DFT results

monoclinic TiZrSi₄ (space group C2/m, #12) / DFT (LDA) / near-Fermi-level density of states (DOS, window half-width ≈ 0.4 eV): 0.266 states/eV per atom
tetragonal NbZrHf₂O₈ (space group P4̄m2, #115) / DFT-PBEsol / average volume per atom: 10.7 Å³/atom
trigonal AlMo₄CP₂ (space group P3̄m1, #164) / DFT-PBE / formation energy from the elements: -0.26 eV/atom
hexagonal AgLaO₂ (space group P6₃/mmc, #194), at 5 GPa / BLYP / total (electronic + ionic) dielectric constant: 11.1
trigonal Si₂CGe (space group P3m1, #156), -0.5% biaxial strain in the (0001) plane / PET-OMAD-S (machine-learned potential) / E_strained − E_unstrained: 0.336 meV/atom / average in-plane stress (tensile positive): -0.706 GPa
rhombohedral CoRu₄ (space group R3̄m, #166), -1.2% biaxial strain in the (0001) plane / DFT-PBE / magnetic moment per atom: 0.28 μ_B/atom
cubic dirubidium hexafluoromanganate, +1.6% biaxial strain in the (111) plane, other dimensions held / optB88-vdW+U / magnetic moment per atom: 0.33 μ_B/atom
rhombohedral TiSi₆C₇ (space group R3m, #160), +1.5% uniaxial strain along [0001] / GFN1-xTB (tight binding) / m_h* (harmonic average over directions): 1.244 mₑ / E_strained − E_unstrained: 2.655 meV/atom / uniaxial stress (+ tensile, − compressive): 5.013 GPa
tetragonal Sn₅STe₄ (space group I4/mmm, #139) / PET-OMat-S (machine-learned potential) / formation energy from the elements: -0.29 eV/atom
cubic SrTiO3 (space group Pm-3m), -4.5% biaxial strain in the (001) plane / hybrid DFT (HSE06) / theoretical smallest valence-to-conduction band gap at the same k-point: 3.644 eV; vs expt.: unstrained SrTiO3 (cubic perovskite, Pm-3m): smallest direct gap 3.75 eV (Γ-Γ)
InMn3Al2O9 (space group Cmc21) / PBE+U / magnetic moment per atom: 0.00 μ_B/atom
tetragonal SnTi₂Sr₃O₉ (space group P4/mmm, #123) / rigid-ion Morse (force field) / lowest Γ-point phonon frequency excluding acoustic modes (imaginary reported as negative): 95.87 cm-1
CsLuTi2O6 (space group Amm2) / DFT-PBE / average volume per atom: 13.6 Å³/atom
rhombohedral TiMg₂GeO₆ (space group R3, #146), -0.8% uniaxial strain along [0001] / rigid-ion Morse (force field) / average volume per atom: 10.2 Å³/atom
orthorhombic GaInSc₄La₂N₈ (space group Cmmm, #65) / DFT-PBEsol / formation energy from the elements: -1.16 eV/atom
rhombohedral PI₃ (phosphorus(III) iodide) (space group R3̄, #148) / r2SCAN+rVV10 (remark: doubtful: it includes the strain energy of another functional's geometry) / formation energy from the elements: -0.35 eV/atom; vs expt.: PI3 (hexagonal, P63): formation enthalpy -10.9 kcal/mol (298 K)